Within r2SCAN, orthorhombic ScZr3Rh4 (Pmmm, orthorhombic) is found to have an average net Bader charge per Sc atom of 1.58 e, an average net Bader charge per Zr atom of 1.58 e and an average net Bader charge per Rh atom of -1.58 e.
Within r2SCAN+rVV10, monoclinic BaBiSb (P21/m, monoclinic) is found to have an average net Bader charge per Ba atom of 1.25 e, an average net Bader charge per Bi atom of -0.52 e and an average net Bader charge per Sb atom of -0.73 e.